{"compound": "CsLiTeBr4Cl2", "space_group": "C2", "method": "GGA-PBEsol", "⟨ε∞⟩": 3.478, "direction-averaged n(0)": 1.865}
{"compound": "Ba2SbAsO7", "space_group": "Imma", "method": "GGA-PBEsol", "remark": "doubtful", "⟨ε∞⟩": 4.727, "direction-averaged n(0)": 2.174}